First-principles data

At the PBEsol level, the band of the C-C stretch of CH3 bonded to C (mixed with the wag of SiH2 bonded to N and O; the lower in wavenumber of 2 such; 2 modes per cell) at the reacting site before the step O-H* + O-SiH2(NEt2)* → (O)2SiH2* + HNEt2 (earlier: SiH2(NEt2)2 binds at O-H and loses NEt2 as HNEt2) on amorphous InGaZnO4 with 6.9 OH/nm² (lateral cell size 1.2 nm²) (remark: such values missed their lab check in r2SCAN+rVV10; one small patch, and a learned potential made the glass) shows a harmonic wavenumber (intensity-weighted mean) of 906 cm-1.
At the HSE06 (partly with r2SCAN force constants) + T-matrix and Boltzmann transport level, interstitial Mg in zincblende InAs ([defect] = 1×10²⁰ cm⁻³, q = +2, ignoring scattering from mobile carriers) (remark: the same calculation in r2SCAN missed its lab check on dopants that give free carriers; the defect's scattering is probably a little low) shows a lattice thermal conductivity at 300 K (free paths limited by boundaries to 20 nm) of 2.68 W/(m K), a lattice thermal conductivity at 300 K (free paths limited by boundaries to 100 nm) of 5.59 W/(m K) and a lattice thermal conductivity at 300 K (free paths limited by boundaries to 1000 nm) of 11.8 W/(m K).
According to r2SCAN+rVV10//rev-vdW-DF2, the reaction Pt(CH2CHCH2)2* → Pt(CH2CHCH2)* + CH2CHCH2* on Si-terminated PtSi(011) (axes b < a < c) precovered with 3.8 CH3 per nm² (simulation cell of 1.58 nm² in the surface plane) (remark: the same calculation in rev-vdW-DF2 missed its lab check on clean surfaces' barriers; the layer rearranges into a higher form than its reference, and a lower one may exist; only an estimate, as no saddle converged) has an activation barrier from the adsorbed reactant of 0.46 eV, an energy of the transition state relative to the gas-phase reactant of -2.24 eV and an energy of the transition state less that on the clean surface, both relative to the gas of 1.64 eV.
At the HSE06-D3(BJ)//r2SCAN+rVV10 level, the ligand transfer F* + Ga(CH3)3 → CH3* + GaF(CH3)2, which hands CH3 to a top La atom (originally bonded to 9 F) on (0001) facet of LaF3 (lateral cell area of 1.33 nm²) (remark: r2SCAN+rVV10 missed its lab check on barriers; a higher saddle may lie on the way; a lower path may exist) shows an activation barrier (from the adsorbed state) of 1.79 eV, a transition-state energy (relative to the separated reactants) of 0.69 eV and a reverse barrier (from the adsorbed products) of 0.13 eV.
According to HSE06, interstitial H near the interface of Al2O3 on In-terminated InP(001) (4.4 Å into the amorphous Al2O3 from interface 1, the upper cation-terminated (001) face of InP against Al2O3, bonded to 1 O at charge +1, bonded to 2 Al at charge -1) (remark: one site in one model; one charge is only metastable; its depth differs with its charge; this method missed its lab check) has a transition level above valence band of amorphous Al2O3 (+1/-1) of 4.03 eV and a transition level below conduction band of amorphous Al2O3 (+1/-1) of 1.41 eV.
According to LAK on r2SCAN geometries, a Zn atom (with a share of the trapped electrons; neighbours O at 2.01, 2.08 and 2.25 Å; nearest metal Zn at 2.52 Å; 2.78 Å from the defect) at interstitial H (charge -1; as a hydroxyl; nearest metals Zn at 2.5 Å, Zn at 2.5 Å, Zn at 2.8 Å, Zn at 2.9 Å and Ga at 3.0 Å) in amorphous Ga-Zn-O with Ga:Zn = 1:5 (remark: such values missed their lab check; a learned potential made the glass; metals trap two of the electrons, and in HSE06 such forms are almost never as stable as charge +1; includes a lasting rearrangement of the glass) has a quadrupole coupling C_Q of ⁶⁷Zn of -22.3 MHz and a field-gradient asymmetry η of 0.35.
According to LAK on r2SCAN geometries, an O atom (bonded to 4 Zn; 2.62 Å from the defect) at interstitial H (charge -1; as a hydroxyl; nearest metals Zn at 2.4 Å, Zn at 2.5 Å, Zn at 2.5 Å, Zn at 2.5 Å and In at 3.1 Å) in amorphous In-Zn oxide (In:Zn = 1:2) (remark: such values missed their lab check; a learned potential made the glass; it may ionize in a larger cell; metals trap two of the electrons, and in HSE06 such forms are almost never as stable as charge +1; includes a lasting rearrangement of the glass) has a quadrupole coupling C_Q of ¹⁷O of -3.05 MHz.
According to ωB97X-D3(BJ), the gas-phase protolysis RhCl3 + HN(CH3)2 → Rh(N(CH3)2)Cl2 + HCl (remark: a ground state's spin is unsure) has a reaction entropy at 298 K and 1 bar of -1.4 J/(mol K) and a zero-point contribution to the reaction enthalpy of -14.9 kJ/mol.
According to RPBE//r2SCAN+rVV10, the removal of one surface atom as GeF2(g) on H-terminated Ge(100)-(2×1), one H per dimer atom, with 2.3 HF per nm² adsorbed (lateral cell area of 1.28 nm²) (remark: not checked against measurements; a rebuilt layer, which a real surface needn't reach; an upper bound) has a removal energy (at the easiest site found, with any ligands taken from the surface) of 0.48 eV.
At the r2SCAN with a full core hole level, an O atom (neighbours Zn at 2.03 Å (which has 4 O), Zn at 2.08 Å (4 O), In at 2.09 Å (5 O), In at 2.17 Å (5 O); 3.36 Å from the defect) at an O vacancy (charge +2; the missing O was bonded to 3 In; nearest metals In at 2.0 Å, In at 2.3 Å, Zn at 3.3 Å, In at 3.3 Å and In at 3.6 Å) in amorphous In-Zn-O with In:Zn = 2:1 (spectrum broadened by 1 eV, photon energies calibrated using the experimental ZnO peak) (remark: not checked against measurements; a learned potential made the glass; the structure isn't a minimum in HSE06; includes a lasting rearrangement of the glass) shows a peak cross-section of the O K-edge absorption (1st of 5 peaks) of 0.94 Mb, a peak cross-section of the O K-edge absorption (2nd of 5 peaks) of 0.76 Mb, a peak cross-section of the O K-edge absorption (3rd of 5 peaks) of 0.72 Mb, a peak cross-section of the O K-edge absorption (4th of 5 peaks) of 0.39 Mb and a peak cross-section of the O K-edge absorption (5th of 5 peaks) of 0.40 Mb.
At the G0W0@ωB97X-D3(BJ)//ωB97X-D3(BJ) level, gaseous ZnEt2(AsH3) (name: (arsine)diethylzinc) shows a binding energy of occupied level 1 (counted from the highest, with levels of like energy grouped) of 8.5 eV.
According to r2SCAN+rVV10, antipolar orthorhombic (Pbca) Hf0.5Zr0.5O2 with Ga on 12.5% of the cation sites and compensating vacancies on 3.12% of the O sites (clamped to the polar phase's (001) plane at +2% biaxial strain, in its own lowest orientation, one quasi-random Hf14Zr14Ga4O62 cell) has an effective coordination number of Ga of 5.5, a mean bond length of Ga of 2.028 Å, an effective coordination number of Hf of 6.4, a mean bond length of Hf of 2.130 Å, an effective coordination number of Zr of 6.6 and a mean bond length of Zr of 2.157 Å.
According to r2SCAN ΔSCF, an O atom (bonded to 1 Ti at 1.92 Å and 2 Zr at 2.02 to 2.27 Å; 2.8 Å from the defect's centre; 2.1 Å into the monoclinic ZrO2(010) from the electrode's outer plane) at C on N's site (in the electrode's outer plane) in a stack of monoclinic ZrO2(010) slab contacted on both sides by TiN(001), with a surplus of 5.5 O atoms nm⁻² (remark: atoms' shifts narrowly missed their lab check; one small model of the interface; the oxide's binding energies are probably too high) has a core-level O 1s binding energy (from the Fermi level, calibrated to one measured line) of 529.92 eV.
According to HSE06 on r2SCAN geometries, an extra Na atom in amorphous Y2O3 (charge +1, mean over cells) (remark: not checked against measurements; a learned potential made the glass; a lower path may be missing) has a barrier to migrate 10 Å from its lowest site of 3.31 eV.
At the r2SCAN level, a Ga atom (bonded to 4 O at 1.80 to 1.99 Å) in amorphous Ga-Zn oxide (Ga:Zn = 2:1) (defect-free, quenched sample 8) (remark: such values missed their lab check; a learned potential made the glass) shows a quadrupole coupling C_Q of ⁷¹Ga of 24.0 MHz and a field-gradient asymmetry η of 0.79.
According to LAK on r2SCAN geometries, an O atom (bonded to 3 Ga; 2.86 Å from the defect) at an O vacancy with one H 3.0 Å away (charge -1; as H on metal; the missing O was bonded to 3 Ga; the metals nearest to the vacant site are Ga at 1.4 Å, Ga at 1.7 Å, Ga at 2.2 Å, Ga at 3.5 Å and Ga at 3.5 Å) in amorphous In-Ga-O with In:Ga = 1:5 (remark: such values missed their lab check; a learned potential made the glass; metals trap two of the electrons, and in HSE06 such forms are almost never as stable as charge +1; includes a lasting rearrangement of the glass) has a quadrupole coupling C_Q of ¹⁷O of 4.58 MHz.